Computed values

compound & symmetry & system & functional & remark & result \\
\hline
Zr2Co & I4/mcm, #140 & - & HISS & without LO-TO splitting & highest optical phonon frequency at Γ 215 cm⁻¹ \\
Cs2SnBr2Cl2I2 & Fmmm & - & r2SCAN & - & average Cl nearest-neighbor distance 2.481 Å \\
Zn3Cd2In2S8 & F222, #22 & -3.6% (001) biaxial strain, out-of-plane dimension fixed & LDA & - & calculated band gap 1.4 eV \\
BeZnSe2 & Pmn21 & - & r²SCAN+D3(BJ)-ATM & - & average volume per atom 20 A^3/atom \\
Y2CuLiC & P4/mmm, #123 & - & PBEsol & - & density of states within about 0.4 eV of the Fermi energy 0.805 states/eV per atom; highest zone-center phonon frequency of the computed cell 689.1 cm⁻¹ \\
KSrMg4 & F-43m, #216 & - & PBEsol & - & GH 12.44 GPa; VRH Young's modulus 31.47 GPa; C11 36.49 GPa; C12 15.20 GPa; C44 13.81 GPa; isotropically averaged Drude plasma energy 4.088 eV \\
In4PAs2Sb & P-42m & - & r2SCAN & - & average volume per atom 29 A^3/atom \\
ZnMoF6 & R-3, #148 & - & HSE06 & - & maximum site-projected spin moment 1.291 μB \\
Sc3Ir2Ga & P4/mmm & - & PBEsol & - & isotropically averaged Drude plasma energy 3.311 eV; free-carrier plasma energy in the c direction 3.707 eV; direction-averaged resistivity scaling figure of merit (ρ0λ) 20.62 10⁻¹⁶ Ω m²; c-axis resistivity scaling figure of merit (ρ0λ) 18.53 10⁻¹⁶ Ω m² \\
In3GaN2Sb2 & C2/m, #12 & - & PET-OMat-S (machine-learned potential) & without LO-TO splitting & highest optical phonon frequency at Γ 426 cm⁻¹ \\
MnCo5 & P-62m, #189 & - & MEAM (force field) & - & GH 74.67 GPa; VRH Young's modulus 198.2 GPa; C11 298.1 GPa; C12 143.9 GPa; C13 130.3 GPa; C33 312.8 GPa \\
HfS & F-43m & - & RPA@r²SCAN & - & energy per atom referenced to the P-6m2 structure 904.1 meV atom⁻¹ \\